amorphous indium-zinc oxide (5:1 In:Zn), O atom (bonded to 4 In; 3.92 Å from the defect) at an O vacancy holding two H (charge +2; as one H on metal and a hydroxyl; the missing O was bonded to 3 In; nearest metals In at 2.0 Å, In at 2.3 Å, In at 2.7 Å, Zn at 2.8 Å and In at 3.5 Å); LAK on r2SCAN geometries (remark: such values missed their lab check; a learned potential made the glass); ¹⁷O quadrupole coupling C_Q (eQV_zz/h) 1.34 MHz